{"formula": "Ge1 In1 S3", "sg": "P-31m", "xc": "r2SCAN+rVV10", "density [g/cm³]": 4.19, "energy above competing phases [meV/atom]": 6, "cohesive energy [eV/atom]": 3.76}
{"formula": "Fe2CoAl", "sg": "P4/nmm", "xc": "r2SCAN", "formation energy [eV per atom]": -0.26}
{"formula": "Ho3Al5O12", "sg": "Ia-3d", "xc": "HSE06", "remark": "4f moments left out", "magnetic moment [μB per atom]": 0.00}
{"formula": "La1 Pd1 Si3(001) surface", "sg": "I4mm", "case": "sites: 1", "xc": "RPA, on RPBE's structures", "adsorption energy of H in the RPA [eV]": -0.36}
{"formula": "Mo1 O6 V3", "sg": "R3", "xc": "r2SCAN", "shear modulus [GPa]": 88, "Young's modulus [GPa]": 232}
{"formula": "B2 H3 In1 O14 Zn8", "sg": "C2", "xc": "r2SCANh", "magnetic moment [μB per atom]": 0.00}
{"formula": "Cu3 Mg2 Os1(21-31) surface", "sg": "R-3m", "xc": "r2SCAN", "work function [eV]": 4.03}
{"formula": "La1 N24 V47", "sg": "Cm", "xc": "r2SCAN", "magnetic moment [μB per atom]": 0.00}
{"formula": "Fe1 Zn1", "sg": "P4/nmm", "xc": "r2SCAN", "volume [Å³ per atom]": 12.8}
{"formula": "ordered In0.25Ga0.75As", "sg": "P-43m", "experiment": "In0.25Ga0.75As (alloy, F-43m): band gap 1.18 eV (film, strained on GaAs, optical measurement)", "xc": "HSEsol", "calculated least direct gap [eV]": 0.98, "calculated band gap with spin-orbit coupling [eV]": 0.86, "density [g/cm³]": 5.49, "energy above competing phases [meV/atom]": 19}
{"formula": "As1 S1 Zr1(011) surface", "sg": "Immm", "xc": "the study of adsorption in HSE06 (starting from r2SCAN+rVV10's structures)", "adsorption energy of H by HSE06 [eV]": 0.42}
{"formula": "Pa3 Si1", "sg": "Pm-3m", "xc": "r2SCAN", "formation energy [eV per atom]": -0.32}
{"formula": "Cs1 I1", "sg": "Fm-3m", "experiment": "Cs1 I1 (Pm-3m): formation enthalpy -342 kJ/mol (298 K)", "xc": "r2SCAN+rVV10", "formation energy [eV per atom]": -1.76}
{"formula": "Cu1 In1 S4 Sn1", "sg": "P4122", "xc": "the study of doping limits (r2SCAN+rVV10, against HSE06's band edges)", "p-type doping limit above the valence-band top [eV]": 0.59, "n-type doping limit below the conduction-band bottom [eV]": 0.10}
{"formula": "Ba2 Hf7 O16", "sg": "R-3", "xc": "r2SCAN", "formation energy [eV per atom]": -3.73}
{"formula": "Cu2SiSeS2", "sg": "Imm2", "case": "(100) surface", "xc": "r2SCAN", "surface energy [J/m²]": 0.35}